Simulation summary

an O dangling bond (backed by three Hf) near the interface of amorphous HfO$_{2}$ on monolayer WS$_{2}$ (1.5 Å into the amorphous HfO2 from interface 2) was studied in TASK (remark: one site in one model; one charge is only metastable; the defect moves or rebonds away from this site; the same calculation in HSE06 missed its lab check), where its CTL (+1/0) referenced to the VBM of single-layer WS$_{2}$ equals -0.01 eV and its CTL (+1/-1) referenced to the VBM of single-layer WS$_{2}$ equals -0.12 eV.
An O atom (bonded to 1 Ga and 2 Zn at 1.86 to 1.90 Å) in a-InGaZnO$_{4}$ (cooling rate 3 K/ps) (defect-free, quenched sample 4) was studied in HSE06 on r2SCAN geometries (remark: such values missed their lab check; a learned potential made the glass), where its oxygen-17 quadrupolar coupling C_Q equals 4.16 MHz.
Randomly placed interstitial C atoms in W (Im-3m) (6.0 per 100 lattice sites) was studied in r2SCAN on PBEsol geometries, where its approximate percentage of the projected density of states at E$_{F}$ on W atoms equals 99 % and its approximate percentage of the projected density of states at E$_{F}$ on C atoms equals 1 %.
threefold-coordinated Si atom bonded to two Si and one O, close to the HfSiO$_{4}$/Si(001) interface (0.6 Å into the Si from interface 2, the lower (001) face of Si against HfSiO4) was studied in HSE06 (remark: one site in one model; this method missed its lab check), where its A$_{iso}$(29Si) of the atom with the highest spin population, q = 0 equals -427.2 MHz.
t-ZrO$_{2}$ (P42/nmc) (clamped to the polar phase's (101) plane at +1% biaxial strain, in its own lowest orientation) was studied in LDA (remark: not checked against measurements), where its smallest pseudocubic lattice constant equals 5.038 Å, its middle pseudocubic lattice parameter equals 5.066 Å and its maximum pseudocubic lattice parameter equals 5.133 Å.
Within PBEsol, Y-substituted wurtzite AlN (8.33% cation-site substitution) ((0001) film at -3% biaxial strain, one quasi-random Al44Y4N48 cell) (remark: not checked against measurements) is found to have an open-circuit LA velocity along c, v$_{L}$^D of 10.32 km/s.
Within scalar-relativistic r2SCAN, an isolated system of one neutral cobalt atom and one neutral bromine atom (lowest electronic state found, relative to the separate atoms) (remark: not checked against measurements; r2SCAN's free Co atom has a configuration that isn't the lowest in CCSD(T)) is found to have an E$_{int}$ at R = 0.9 Å of 169.2 eV, an E$_{int}$ at R = 1 Å of 102.1 eV, an E$_{int}$ at R = 1.1 Å of 62.28 eV, an E$_{int}$ at R = 1.2 Å of 37.99 eV, an E$_{int}$ at R = 1.3 Å of 22.86 eV and an E$_{int}$ at R = 1.4 Å of 13.19 eV.
Within r2SCAN-D4/SMD//B3LYP-D4 with no outer waters, the aqueous conversion of [W(OH)3(H2O)3]⁺ (distorted octahedral, triplet) to [WO(OH)(H2O)4]⁺ (octahedral, singlet) (balanced by liquid water) (remark: not checked against measurements) is found to have a standard Gibbs free energy change at 25 °C of 50.1 kJ mol⁻¹.
Within r2SCAN+rVV10, the polar Pca2₁ phase of HfO$_{2}$ with 3.12 cat.% Mg and compensating vacancies on 1.56% of O sites ((001) film at +3% biaxial strain, one quasi-random Hf31MgO63 cell, single domain, axis 1 the long one and 3 along the polarization as counted from fluorite) (remark: not checked against measurements) is found to have a stiffness tensor element c$_{44}$ of 81 GPa, a stiffness tensor element c$_{55}$ of 49 GPa and a stiffness tensor element c$_{66}$ of 92 GPa.
Within r2SCAN on r2SCAN+rVV10 geometries, the reaction Si-CH3 + HBr → Si-Br + CH4 of one molecule with one Si-CH3 bond in hydrogenated amorphous silicon carbonitride (a-SiCN:H, 39 at.% H, Si$_{36}$N$_{22}$C$_{28}$H$_{54}$ cell) (at one 1.87 Å bond picked as typical, with the attacked Si bonded to 1 H and 3 C, and the leaving C to 3 H and 1 Si at angles of 105°, 113° and 114° to the bond) (remark: barely checked against measurements; the glass is a bond-switching model; probably about 0.2 eV too low, to judge by coupled cluster on molecules; a higher saddle may lie on the way) is found to have an E(TS) − E(free molecule) − E(empty glass) of 1.27 eV and an E$_{a}$ (from the molecule's lowest state next to the bond) of 1.11 eV.
bulk Ge (Fd-3m) containing Pb_Ge defects at a site fraction of 1.56% (6.8×10²⁰ cm⁻³) (periodic array of neutral dopants, at the undoped r2SCAN lattice, no spin-orbit coupling, conduction band edge taken at L) was studied in TASK on r2SCAN geometries (remark: not checked against measurements), where its change in VBM energy due to doping, with the host atom cores as reference equals 0.046 eV, its Bloch spectral weight of the VB edge equals 98 %, its Pb contribution to the valence band maximum equals 2.8 %, its change in CBM energy due to doping, with the host atom cores as reference equals -0.001 eV, its unfolded spectral weight of the conduction band minimum equals 98 % and its Pb contribution to the conduction band minimum equals 1.6 %.
Within transition-state theory on r2SCAN+rVV10 with PBEsol's prefactor, a single Cu adatom on Mo(110) with 0.25 ML Co substituted into the top layer (remark: not checked against measurements; the added element's arrangement is assumed) is found to have a surface-diffusion hop rate per path, lowest-barrier direction, 25 °C of 60000 s⁻¹, a surface-diffusion hop rate per path, lowest-barrier direction, 100 °C of 2.1e+06 s⁻¹, a surface-diffusion hop rate per path, lowest-barrier direction, 250 °C of 1.2e+08 s⁻¹ and a surface-diffusion hop rate per path, lowest-barrier direction, 400 °C of 1.1e+09 s⁻¹.